C interstitial at the coincidence-lattice interface between NiAl(110) and N-terminated wurtzite AlN(000-1), interfacial solute density of one atom per 0.93 nm², 8:11 surface cells in coincidence at 12.4°, AlN side strained by 3.7% and -2.7% by DFT (r2SCAN) (remark: not checked against measurements; an idealized interface, with no sites tried inside the AlN; the conductor would break within itself first; includes a transfer of charge that parted faces wouldn't have) => E_seg^FS, interstitial solute from bulk NiAl to the AlN fracture surface (negative = bound) -4.67 eV